First-principles data

We ran optB86b-vdW on r2SCAN geometries on Ir on Ti's site in TiSi (Pnma) (remark: not checked against measurements) and found that its heat of solution of iridium (references: bulk Ir and bulk Ti) is 1.80 eV. We ran rev-vdW-DF2//r2SCAN+rVV10 on the reaction La(SCH3)2* + Cl* → La vacancy + LaCl(SCH3)2(g) at a top La atom (originally bonded to 8 Cl) on LaCl3(10-10) (1.96 nm² cell) (remark: not checked against measurements) and found that its energy to desorb the etch product is 5.37 eV.